Formula; Case; Method; Remark; Bond dissociation energy at 0 K [eV]
gas-phase dissociation Ru(chd) → Ru + chd; chd: 1,3-cyclohexadiene; CCSD(T)//ωB97X-D3(BJ); "not checked against measurements; some of this molecule's thresholds have a large triples correction; an atom's spin-orbit lowering may be too small"; 2.52
gas-phase dissociation Si(nPr)(OMe)3 → Si(nPr)(OMe)2 + OCH3; -; r2SCAN-D4//ωB97X-D3(BJ); not checked against measurements; 4.88
the gas-phase dissociation MoOCl(OMe) → MoO(OMe) + Cl; -; ωB97M-V//ωB97X-D3(BJ); not checked against measurements; 4.34
NF + Br channel of gas-phase NFBr dissociation; -; B2GP-PLYP-D3(BJ)//ωB97X-D3(BJ); not checked against measurements; 1.33
cleavage of the CF2C–CF bond in gas-phase C3F3; parent molecule: trifluoropropargyl radical; B2GP-PLYP-D3(BJ)//ωB97X-D3(BJ); not checked against measurements; 5.33
PF2 + F channel of gas-phase PF3 dissociation; -; r2SCAN-D4//ωB97X-D3(BJ); not checked against measurements; 5.52
the gas-phase dissociation SnMe3(dmae) → SnMe2(dmae) + CH3; dmae: 2-dimethylaminoethoxo; PBE0-D3(BJ)//ωB97X-D3(BJ); not checked against measurements; 2.68
gas-phase dissociation Si2H5(NiPr2) → SiH3SiH2N(CH(CH3)2)CHCH3 + CH3; parent molecule: (diisopropylamino)disilane; ωB97M-V//ωB97X-D3(BJ); not checked against measurements; 3.40
the gas-phase dissociation In(EtCp)Me2 → InMe2 + EtCp; -; ωB97M-V//ωB97X-D3(BJ); not checked against measurements; 2.54
the gas-phase dissociation C2F3 → C2F2 + F; parent molecule: trifluorovinyl radical; r2SCAN-D4//ωB97X-D3(BJ); not checked against measurements; 3.56
the gas-phase dissociation WO2F → WO2 + F; -; PBE0-D3(BJ)//ωB97X-D3(BJ); not checked against measurements; 6.19
ZrF(OH) + F channel of gas-phase ZrF2(OH) dissociation; -; PBE0-D3(BJ)//ωB97X-D3(BJ); "not checked against measurements; a ground state's spin is unsure"; 6.79
the gas-phase dissociation BOCl2 → BCl2 + O; -; ωB97M-V//ωB97X-D3(BJ); not checked against measurements; 5.91
the gas-phase dissociation AlH(OH) → Al(OH) + H; -; r2SCAN-D4//ωB97X-D3(BJ); not checked against measurements; 1.70
the gas-phase dissociation BH(OH) → B(OH) + H; -; PBE0-D3(BJ)//ωB97X-D3(BJ); not checked against measurements; 2.50
SiF2I + F channel of gas-phase SiF3I dissociation; -; PBE0-D3(BJ)//ωB97X-D3(BJ); not checked against measurements; 6.45
the gas-phase dissociation IrH(CO)3 → IrH(CO)2 + CO; -; ωB97M-V//ωB97X-D3(BJ); not checked against measurements; 1.95
the gas-phase dissociation V(OMe)2 → V(OMe) + OCH3; -; CCSD(T)//ωB97X-D3(BJ); not checked against measurements; 5.10
HOCHCH2OH + H channel of gas-phase HOCH2CH2OH dissociation; parent molecule: ethylene glycol; B2GP-PLYP-D3(BJ)//ωB97X-D3(BJ); not checked against measurements; 3.91
gas-phase dissociation Ti(NEtMe)4 → Ti(NEtMe)3 + NEtMe; -; r2SCAN-D4//ωB97X-D3(BJ); not checked against measurements; 3.31
cleavage of the CHF2–OCH3 bond in gas-phase CHF2OCH3; parent molecule: difluoromethyl methyl ether; PBE0-D3(BJ)//ωB97X-D3(BJ); not checked against measurements; 4.07
gas-phase dissociation SiH2(NHtBu)2 → SiH(NHtBu)2 + H; -; B2GP-PLYP-D3(BJ)//ωB97X-D3(BJ); not checked against measurements; 3.89
gas-phase homolysis Co(C3H5) → Co + C3H5• (allyl); -; B2GP-PLYP-D3(BJ)//ωB97X-D3(BJ); not checked against measurements; 1.83
gas-phase dissociation BCl(OiPr) → B(OiPr) + Cl; -; B2GP-PLYP-D3(BJ)//ωB97X-D3(BJ); not checked against measurements; 3.17